Simulation summary

doubly H-occupied O vacancy in amorphous gallium zinc oxide (Ga/Zn = 1/2) by r²SCAN (remark: a learned potential made the glass; not checked against measurements) => std. dev. of ΔEr per H over sites, vacancy filled from H2 gas, charge 0 when empty and 0 when filled, Fermi level at the conduction band minimum 0.26 eV, std. dev. of ΔEr per H over sites, vacancy filled from H2 gas, charge +2 when empty and 0 when filled, Fermi level at the conduction band minimum 0.30 eV